Computed values

crystal  space group  functional  result
hexagonal vanadium diboride  -  DFT-PBEsol  bulk resistivity × MFP, basal plane 7.514 10⁻¹⁶ Ω m²; product of resistivity and electron mean free path along the c direction 6.225 10⁻¹⁶ Ω m²
YAuGa  P63/mmc, #194  PET-OMat-S (machine-learned potential)  lowest zone-centre optic mode frequency (negative when imaginary) -35.57 1/cm